compound & space group & functional & average nearest-neighbor distance at the 3-coordinate Sb site [angstrom] \\
\hline
B2NSb & C2/m, #12 & rev-vdW-DF2 & 2.386 \\